{"formula": "MgBe2Te3", "sg": "Cmc2_1, #36", "xc": "r2SCAN meta-GGA", "theoretical lowest direct bandgap [eV]": 3.04}
{"formula": "Al2SiTe", "sg": "I-42d, #122", "xc": "HSEsol", "formation energy from the elements [eV per atom]": -0.19}